Computed values

α-Ga2O3 (R-3c), neutral O interstitial, 40-atom cell, Ga-rich
functional: PBEsol+D3(BJ)
remark: doubtful: it includes the strain energy of another functional's geometry
defect formation energy: 6.1 eV

cristobalite-like BAsO4, (100) facet, t_film = 4.6 Å
functional: SevenNet-0+D3(BJ) (machine-learned potential)
surface energy: 1.5 J/m2